{"formula": "HfZrO4", "sg": "Pc, #7", "case": "tungsten–silicon defect pair (W_Hf–Si_Hf), polar orthorhombic phase, Hf and Zr in alternate (001) planes, charge 0, spin 1, about C1 symmetry, nucleus: O with 1 W at 2.08 Å, 2 Zr at 2.15 to 2.23 Å and 1 Hf at 2.24 Å, 2.08 Å from the atom with the most spin", "xc": "r2SCAN on HSE06 geometries", "remark": "in a test radical the isotropic part was over 25% off the all-electron value", "isotropic part of the ¹⁷O hyperfine tensor [MHz]": -2.09, "anisotropic ¹⁷O hyperfine coupling constant b (A∥ = a + 2b) [MHz]": 1.70}
{"formula": "tetragonal rutile SnO2", "case": "calcium at the tin position (Ca_Sn), charge -1, spin 1/2, about Cs symmetry, nucleus: O with 2 Sn at 2.12 to 2.14 Å and 1 Ca at 2.37 Å, with the most spin", "xc": "r2SCAN on HSE06 geometries", "remark": "in a test radical the isotropic part was over 25% off the all-electron value", "isotropic part of the ¹⁷O hyperfine tensor [MHz]": -85.1, "anisotropic ¹⁷O hyperfine coupling constant b (A∥ = a + 2b) [MHz]": -108}
{"formula": "monoclinic Ga2O3", "case": "lithium–fluorine defect pair (Li_Ga–F_O), charge +2, spin 3/2, on the Ga site with 4 O at a mean 1.84 Å and the O site with 4 Ga at a mean 2.01 Å, about Cs symmetry, nucleus: O with 1 Li at 1.89 Å and 2 Ga at 1.89 to 2.02 Å, 2.99 Å from the atom with the most spin, mean of 2 alike", "xc": "PBEsol on HSE06 geometries", "remark": "the ground state is unsure", "isotropic part of the ¹⁷O hyperfine tensor [MHz]": -10.9, "anisotropic ¹⁷O hyperfine coupling constant b (A∥ = a + 2b) [MHz]": -32.2, "¹⁷O nuclear quadrupole coupling e²Qq/h [MHz]": -8.08, "Voronoi spin population of the atom [electrons]": 0.641}
{"formula": "α-quartz SiO2", "case": "sodium–carbon defect pair (Na_i–C_Si), charge 0, spin 1/2, about C1 symmetry, nucleus: O with 1 C at 1.37 Å, 1 Si at 1.65 Å and 1 Na at 2.77 Å, 1.37 Å from the atom with the most spin", "xc": "PBEsol on HSE06 geometries", "isotropic part of the ¹⁷O hyperfine tensor [MHz]": -4.05, "anisotropic ¹⁷O hyperfine coupling constant b (A∥ = a + 2b) [MHz]": -15.9, "¹⁷O nuclear quadrupole coupling e²Qq/h [MHz]": -8.64, "Voronoi spin population of the atom [electrons]": 0.089}
{"formula": "monoclinic ZrO2", "sg": "P21/c", "case": "vanadium (V, which isn't a vacancy) on Zr's site, charge +2, spin 1/2, about C1 symmetry, nucleus: O with 3 Zr at 2.05 to 2.16 Å, 2.61 Å from the atom with the most spin", "xc": "r2SCAN on HSE06 geometries", "remark": "a lower, rearranged state exists; in a test radical the isotropic part was over 25% off the all-electron value", "isotropic part of the ¹⁷O hyperfine tensor [MHz]": -17.0, "anisotropic ¹⁷O hyperfine coupling constant b (A∥ = a + 2b) [MHz]": -16.9}
{"formula": "alpha-Al2O3", "sg": "R-3c, #167", "case": "magnesium–chlorine defect pair (Mg_Al–Cl_O), charge +1, spin 1/2, about C1 symmetry, nucleus: O with 4 Al at 1.89 to 2.08 Å, 2.37 Å from the atom with the most spin", "xc": "HSE06", "remark": "this charge is never the stable one", "isotropic part of the ¹⁷O hyperfine tensor [MHz]": -34.8, "anisotropic ¹⁷O hyperfine coupling constant b (A∥ = a + 2b) [MHz]": -42.3, "¹⁷O nuclear quadrupole coupling e²Qq/h [MHz]": -2.47, "EFG asymmetry (Vxx − Vyy)/Vzz": 0.55, "Voronoi spin population of the atom [electrons]": 0.248, "s-orbital spin population in the atom's PAW sphere [electrons]": 0.006}
{"formula": "HfSiO4", "sg": "I41/amd", "case": "La on Hf's site next to La on Hf's site, charge 0, spin 1, about C1 symmetry, nucleus: O with 1 Si at 1.61 Å and 2 La at 2.35 to 2.39 Å, 5.57 Å from the atom with the most spin", "xc": "r2SCAN on HSE06 geometries", "remark": "the defect's images may have set the spin's place; in a test radical the isotropic part was over 25% off the all-electron value", "isotropic part of the ¹⁷O hyperfine tensor [MHz]": -15.1, "anisotropic ¹⁷O hyperfine coupling constant b (A∥ = a + 2b) [MHz]": -20.8}
{"formula": "monoclinic HfO2", "sg": "P21/c", "case": "S on O's site next to Si on Hf's site, charge +1, spin 1/2, on the O site with 4 Hf at a mean 2.20 Å, about C1 symmetry, nucleus: O with 3 Hf at 2.04 to 2.18 Å, 2.74 Å from the atom with the most spin", "xc": "PBEsol on HSE06 geometries", "remark": "this charge is never the stable one", "isotropic part of the ¹⁷O hyperfine tensor [MHz]": -5.02, "anisotropic ¹⁷O hyperfine coupling constant b (A∥ = a + 2b) [MHz]": -2.22, "¹⁷O nuclear quadrupole coupling e²Qq/h [MHz]": 1.02, "Voronoi spin population of the atom [electrons]": 0.015}
{"formula": "bixbyite In2O3", "sg": "Ia-3, #206", "case": "fluorine–hafnium defect pair (F_i–Hf_In), charge +1, spin 1/2, on the In site with 6 O at a mean 2.19 Å, about C1 symmetry, nucleus: O with 1 Hf at 2.12 Å, 2 In at 2.13 to 2.34 Å and 1 F at 2.23 Å, with the most spin", "xc": "DD-PBE0 on HSE06 geometries", "remark": "a lower, rearranged state exists", "isotropic part of the ¹⁷O hyperfine tensor [MHz]": -52.0, "anisotropic ¹⁷O hyperfine coupling constant b (A∥ = a + 2b) [MHz]": -127, "¹⁷O nuclear quadrupole coupling e²Qq/h [MHz]": -12.8, "Voronoi spin population of the atom [electrons]": 0.829}
{"formula": "ZrSiO4", "sg": "I41/amd", "case": "N on O's site next to P on Si's site, charge -1, spin 1/2, about C1 symmetry, nucleus: O with 1 Si at 1.61 Å and 2 Zr at 2.19 to 2.22 Å, 2.22 Å from the atom with the most spin", "xc": "r2SCAN on HSE06 geometries", "remark": "this charge is never the stable one; in a test radical the isotropic part was over 25% off the all-electron value", "isotropic part of the ¹⁷O hyperfine tensor [MHz]": 2.06, "anisotropic ¹⁷O hyperfine coupling constant b (A∥ = a + 2b) [MHz]": -1.00}
{"formula": "ZnO", "case": "tin–copper defect pair (Sn_Zn–Cu_Zn), charge +2, spin 1/2, about C1 symmetry, nucleus: O with 1 Cu at 1.90 Å and 3 Zn at 1.97 to 2.00 Å, 1.9 Å from the atom with the most spin", "xc": "HSE06", "isotropic part of the ¹⁷O hyperfine tensor [MHz]": -9.27, "anisotropic ¹⁷O hyperfine coupling constant b (A∥ = a + 2b) [MHz]": -9.75, "¹⁷O nuclear quadrupole coupling e²Qq/h [MHz]": -0.96, "EFG asymmetry (Vxx − Vyy)/Vzz": 0.61, "Voronoi spin population of the atom [electrons]": 0.052, "s-orbital spin population in the atom's PAW sphere [electrons]": 0.001}
{"formula": "MgO", "case": "lithium at the magnesium position (Li_Mg), charge 0, spin 1/2, about C4v symmetry, nucleus: O with 6 Mg at 2.08 to 2.14 Å, 2.94 Å from the atom with the most spin, mean of 4 alike", "xc": "DD-PBE0 on HSE06 geometries", "remark": "HSE06, which gave the structure, may spread the hole too far", "isotropic part of the ¹⁷O hyperfine tensor [MHz]": -2.56, "anisotropic ¹⁷O hyperfine coupling constant b (A∥ = a + 2b) [MHz]": -5.16, "¹⁷O nuclear quadrupole coupling e²Qq/h [MHz]": -0.78, "Voronoi spin population of the atom [electrons]": 0.028}